First-principles data

Compound & Symmetry & System & Functional & Remark & Result \\
\hline
amorphous In-Ga-Zn-O (In:Ga:Zn = 3:1:2) & - & O atom (bonded to 3 In and 1 Zn at 1.97 to 2.28 Å), defect-free, quenched sample 2 & r2SCAN with semicore states & such values missed their lab check; a learned potential made the glass; the sign means little, as η is near 1 & oxygen-17 quadrupolar coupling C_Q -1.22 MHz \\
P42/nmc tetragonal Hf$_{0.5}$Zr$_{0.5}$O$_2$, Y on 6.25% of cation sites, compensating O vacancies on 1.56% of O sites & - & clamped to the polar phase's (111) plane at -2% biaxial strain, in its own lowest orientation, one quasi-random Hf15Zr15Y2O63 cell & r2SCAN+rVV10 & the tetragonal cell is distorted, and is tetragonal only on average & mean Born effective charge on Y atoms 3.97 e; mean Born effective charge on Hf atoms 5.21 e; mean Born effective charge on Zr atoms 5.36 e; mean Born effective charge on O atoms -2.64 e \\
gaseous InMe3(PMe3) & - & name: trimethyl(trimethylphosphine)indium & binary-encounter-Bethe (BEB) theory on Hartree-Fock orbitals with an ωB97M-V threshold & not checked against measurements & total electron ionization cross section at 70 eV 25.9 Å²; total electron ionization cross section at 100 eV 25.0 Å²; total electron ionization cross section at 200 eV 19.7 Å²; total electron ionization cross section at 500 eV 11.6 Å²; total electron ionization cross section at 1000 eV 7.02 Å² \\
F* on Mo(110) with 10.7 pre-adsorbed C* per nm² & - & 1.12 nm² cell & RPBE//rev-vdW-DF2 & the same calculation in rev-vdW-DF2 missed its lab check on clean surfaces; the surface itself rearranges; the layer rearranges into a lower form than its reference; may include a further rebuilding of the surface & surface binding energy of the adsorbate, E$_b$ (negative if bound) -5.28 eV; adsorption energy relative to that on the clean surface (positive = destabilized) -0.67 eV \\
gaseous CoCl2(NH3)⁻ & - & triplet, in loosely held pieces, anion of: amminedichlorocobalt & ωB97X-D3(BJ) & - & Co-Cl distance (min.) 2.177 Å; d(Co–N) 3.331 Å \\
hydroxylated anatase TiO2(001), with 4.7 terminal OH per nm² & - & C atom (in C6H18N3Ti; bonded to 3 H and N; one of 6 alike) of the adsorbed product of the step O-H* + Ti(NMe2)4 → O-Ti(NMe2)3* + HNMe2, coverage 0.78 per nm² & HSE06 ΔSCF on r2SCAN+rVV10 geometries & not checked against measurements; the real surface's full reconstruction is left out; the product may have lower forms & C 1s XPS chemical shift vs. C bonded to 3 H and N in gas-phase Ti[N(CH3)2]4 -0.24 eV \\
the reaction RuCp2* → Ru(Cp)* + (Cp)* on Ru/Si-terminated CsCl-type RuSi(110) & - & - & RPBE//rev-vdW-DF2 & the saddle is mainly another motion than the bond's breaking & energy of the activated complex relative to the reactant in the gas phase 3.06 eV \\
rutile-phase TiO$_2$ containing 1 Mg in place of Ti and 1 vacant O site per 8 formula units & - & lowest arrangement found, stress-free, space group Cm, the ideal rutile cell's axes a ≤ b, single domain at 0 K and fixed strain & r2SCAN+rVV10 with PBEsol's Born charges and ε∞ & this method missed its lab check; undoped rutile TiO2 comes out much too soft & lowest eigenvalue of ε(0) 66.1; middle eigenvalue of ε$_{static}$ 69.1; largest eigenvalue of the static dielectric tensor 101 \\
the reaction Ru(Me-amd)2* + H* → Ru(Me-amd)* + HMe-amd* on Ru(0001) & - & HMe-amd: N,N'-dimethylacetamidine, Me-amd: N,N'-dimethylacetamidinate & optB88-vdW//rev-vdW-DF2 & the same calculation in rev-vdW-DF2 missed its lab check; the path may rise further; a much lower path may exist; only an estimate, as no saddle converged & E$_{act}$ vs. separately adsorbed reactants 1.28 eV \\
amorphous SiO$_2$ slab bearing 4.1 OH per square nanometer of surface & - & band of the Si-O stretch of OH bonded to Si (mixed with the motion of the slab's own bonds; 4 modes per cell) at the reacting site before the step O-H* + SiMe3(NMe2) → O-SiMe2(NMe2)* + CH4, 1.5 nm² cell & DFT-PBEsol & not checked against measurements; one small patch, and a learned potential made the glass; rough, from few k-points & I$_{IR}$ per cell (in-plane, x + y) 580 km/mol \\
gaseous (cyclopentadienyl)tris(dimethylamido)titanium (TiCp(NMe2)3) & - & Ti atom (bonded to 3 N and 5 C), isolated molecule & PBEsol ΔSCF on r2SCAN+rVV10 geometries & its calibration, in a metal, may not carry over; less sure for a transition metal in a compound & E$_B$(Ti 2p3/2) (E$_{vac}$ = 0, calibrated to one experimental line) 460.48 eV \\
amorphous In-Ga-Zn-O (In:Ga:Zn = 3:2:1) & - & O atom (bonded to 1 In and 2 Ga at 1.85 to 2.20 Å), defect-free, quenched sample 2 & LAK on r2SCAN geometries & such values missed their lab check; a learned potential made the glass & oxygen-17 quadrupolar coupling C_Q 5.61 MHz \\
Si(111) capped by a monolayer of H, one on each topmost Si & - & etch step (*Si)SiH(OH)2 → *SiH + Si(OH)2(g) (Si(OH)2 leaving), 1.15 nm² cell & ωB97M-V//r2SCAN+rVV10 with a CCSD(T) cluster correction & r2SCAN+rVV10 missed its lab check on desorption & reaction energy with the separated products as the final state 1.63 eV; product desorption energy 0.21 eV \\
gaseous TeO(OH) & - & name: hydroxooxotellurium & ωB97X-D3(BJ) & - & Hirshfeld partial charge on tellurium 0.54 e; Hirshfeld charge of the lone O atom attached to the central Te atom -0.40 e; hydroxo ligand Hirshfeld charge q(OH) -0.14 e; Hirshfeld spin population on the Te atom 0.61; Hirshfeld spin on the terminal O bound directly to the central Te 0.33; Hirshfeld spin on the coordinated OH group 0.07 \\
dissociation of adsorbed SiH$_4$ to adsorbed SiH$_3$ and H on Sc/Si-terminated ScSi(010) (unit cell with c < a < b) & - & - & optB88-vdW//rev-vdW-DF2 & not checked against measurements & ΔE of reaction with adsorbates at infinite separation -0.31 eV \\
gaseous Ir(C5Me5)(CO) & - & name: carbonyl(pentamethylcyclopentadienyl)iridium & ωB97X-D3(BJ) & a ground state's spin is unsure & shortest Ir–C bond length (central atom to ligand) 1.863 Å; largest Ir–C separation between centre and ligand 2.244 Å; C-Ir-C5Me5 angle 140 degrees \\
gas-phase dissociation Cu(acac)2⁺ → Cu(acac)⁺ + acac & - & acac: acetylacetonato & ωB97M-V//ωB97X-D3(BJ) & not checked against measurements; a ground state's spin is unsure & reaction energy for dissociation at 0 K 2.92 eV \\
initially bare Si0.5Ge0.5(100), with buckled dimers (p(2×2)), after adsorbing 0.8 HF per nm² & - & removal of one surface atom as GeH(g), 1.23 nm² cell & HSE06//r2SCAN+rVV10 & not checked against measurements; an upper bound; one random arrangement of the alloy & removal energy at the easiest site found, with any ligands taken from the surface 5.44 eV \\
Cu2O(100) with 5.6 bridging OH per nm² (a model of copper's native oxide) versus amorphous SiO2 with 4.1 OH per nm² & - & initial uptake of MoCl5 after the inhibitor bis(dimethylamino)dimethylsilane (100 Pa; a full layer wherever it stays), precursor at 10 Pa & transition-state theory on HSE06-D3(BJ)//r2SCAN+rVV10 (no better than guessing on published processes) & r2SCAN+rVV10 missed its lab check on sticking probabilities; first steps on ideal surfaces, not a film's selectivity; one patch of a glass that a learned potential made; the slab has a lower form; this approach missed its lab check on selectivity; uptake on oxidised Cu may be too high & log₁₀ of the uptake selectivity ratio, oxidized Cu over SiO$_2$, at 250 °C 8.8 \\
aqueous cleavage of the Si-O bond of Si(OH)3-OC2H5 (a cluster model of deposited SiO2) by F⁻ & - & 3 further explicit waters, etchant at 1 mol/L, associative path & ωB97M-V/SMD//B3LYP-D4 & this method missed its lab check & G$_{rel}$ of the reactant complex (RC) at 25 °C, with the infinitely separated reactants set to zero 14.5 kJ/mol; G(TS1) − G(separated reactants) for Si–F formation at 25 °C 37.5 kJ/mol; ΔG(INT) vs. separated reactants (adduct, 25 °C) 23.3 kJ/mol; G$_{rel}$ of the second TS (Si–O bond rupture with 2 H transfers, 25 °C, isolated reactants = 0) 74.6 kJ/mol; relative Gibbs energy of the post-reaction complex (25 °C, separated reactants as zero) 26.9 kJ/mol \\
cubic boron monoarsenide & F-43m & ISF lying in the (111) plane, under 3% compressive strain along the plane's normal, counting the work against that constant stress, repeated every 46 Å & DFT-r2SCAN & not checked against measurements & calculated bandgap of the fault-free crystal 1.134 eV \\
clean tungsten (110) surface & - & reaction [C4H10O3P]H* + Hf(NEtMe)4 → [C4H10O3P]Hf(NEtMe)3* + HNEtMe (Hf(NEtMe)4 = tetrakis(ethylmethylamido)hafnium) at a full inhibitor layer of butylphosphonic acid (bound by BuPO3H2 → PC4H10O3* + ½ H2; 5.4 per nm²), 1.48 nm² cell, gas at 10 Pa & transition-state theory on rev-vdW-DF2//r2SCAN+rVV10 & not checked against measurements; from a constrained structure, not a true saddle; the final products' energy is unknown; with estimated vibrations & log10(net TOF / s⁻¹) at 150 °C, without competing reactions -72.7; log10(net TOF / s⁻¹) at 250 °C, without competing reactions -60.2; log10(net TOF / s⁻¹) at 350 °C, without competing reactions -51.7 \\
the reaction Co(CH2CHCH2)(CO)3* → Co(CH2CHCH2)(CO)2* + CO* on Si-terminated CoSi2(111) & - & - & harmonic transition-state theory on rev-vdW-DF2 & this method missed its lab check on barriers; an adsorbed state has a lower form, perhaps behind a barrier & lg(k$_{fwd}$/s⁻¹) at 200 °C 8.4; lg(k$_{fwd}$/s⁻¹) at 300 °C 8.9; lg(k$_{fwd}$/s⁻¹) at 400 °C 9.2 \\
amorphous In-Ga-Zn-O (In:Ga:Zn = 1:3:6) & - & O atom (bonded to 1 Ga and 2 Zn; to 1 Ga and 3 Zn without the defect; 2.86 Å from the defect) at an O vacancy holding one H (charge -1; as H on metal; the missing O was bonded to 2 Ga and 2 Zn; nearest metals Ga at 1.3 Å, Zn at 1.8 Å, Zn at 2.0 Å, Zn at 3.1 Å and Ga at 3.6 Å) & DFT-r2SCAN & not checked against measurements; a learned potential made the glass; metals trap two of the electrons, and in HSE06 such forms are almost never as stable as charge +1; includes a lasting rearrangement of the glass; without the cell's charged background, about 0.2 eV higher per unit of positive charge; with the core hole its sign may differ & O 1s XPS binding energy shift (initial-state approximation) referenced to the mean of all O sites in the defect-free film -0.83 eV; initial-state O 1s core-level shift (CLS) from the same atom's binding energy in the pristine structure -0.34 eV \\